DFT results

We ran DFT-PBE on orthorhombic Nb3TaSb4 (space group Pmm2, No. 25) (at 1.5 GPa) and found that its a is 3.717 angstrom, its lattice constant b is 3.742 angstrom, its unit cell dimension c is 12.18 angstrom, its mass per unit volume is 9.280 g/cm3, its mean NN distance is 2.795 angstrom and its average of the 6 shortest interatomic distances from the Sb site is 2.803 angstrom.